Task: estimate the DFT-HSE06 result for a neutral boron monovacancy (V_{B}) in Co8NiB2Si4 (space group I-42m) (30-atom host supercell, chemical potentials taken from the elemental phases) (remark: doubtful: it includes the strain energy of another functional's geometry).
Answer: ΔEf 1.92 eV